Computed values

TaNb$_{2}$W$_{2}$Si$_{10}$ in Fmmm was studied in DFT-PBEsol, where its average volume per atom equals 14.0 Å3/atom.
Within DFT-PBEsol, SrPb$_{2}$Se$_{3}$ in Immm is found to have an average volume per atom of 29.0 Å3/atom.
GaIn$_{2}$N$_{3}$ in Imm2 was studied in DFT-PBEsol (remark: doubtful: it relaxed to a cell whose proportions differ from the given one's by over 8%), where its average volume per atom equals 14.0 Å3/atom.
Hg4Mg6S2TeSe7 in Pm was studied in DFT-r2SCAN, where its average volume per atom equals 27.4 Å3/atom.
Within MACE-MPA-0 (machine-learned potential), ScHfTi$_{6}$ in Amm2 is found to have an average volume per atom of 18.5 Å3/atom.
Ba3AlInO6 in Cmcm was studied in DFT-PBEsol, where its average volume per atom equals 15.7 Å3/atom.
Within DFT-HSE06, KNa$_{2}$P in Pmmn is found to have an average volume per atom of 28.1 Å3/atom.
ilmenite-type magnesium metastannate in R$\bar{3}$ was studied in CAM-B3LYP, where its average volume per atom equals 11.2 Å3/atom.
MgSc$_{4}$AgZn$_{2}$ in C2/m was studied in MACE-MPA-0 (machine-learned potential), where its average volume per atom equals 20.2 Å3/atom.
Within DFT-r2SCAN, Rb$_{2}$Li$_{2}$STe in P4mm is found to have an average volume per atom of 28.0 Å3/atom.
Within DFT-PBEsol, Pb$_{5}$STe$_{4}$ in C2/m is found to have an average volume per atom of 31.7 Å3/atom.
V$_{2}$Co$_{3}$ in P2$_{1}$/m was studied in DFT-PBEsol, where its average volume per atom equals 11.1 Å3/atom.